{"compound": "orthorhombic antipolar Hf₀.₅Zr₀.₅O₂ (space group No. 61, Pbca) containing barium on 3.12% of its cation sites and charge-balancing oxygen vacancies on 1.56% of its O sites", "system": "-2% biaxial strain relative to the polar phase's (111) plane, lowest-energy orientation for this phase, one Zr₁₆Hf₁₅BaO₆₃ SQS cell", "method": "HSE06 on r2SCAN+rVV10 geometries", "remark": "not checked against measurements", "total energy relative to the ferroelectric orthorhombic (Pca2_1) film [meV per formula unit]": -25.3}
{"compound": "antipolar orthorhombic (Pbca) HfO2 with Y on 6.25% of the cation sites and compensating vacancies on 1.56% of the O sites", "system": "clamped to the polar phase's (111) plane at +1% biaxial strain, in its own lowest orientation, one quasi-random Hf30Y2O63 cell", "method": "LDA", "remark": "not checked against measurements", "total energy relative to the ferroelectric orthorhombic (Pca2_1) film [meV per formula unit]": -8.8}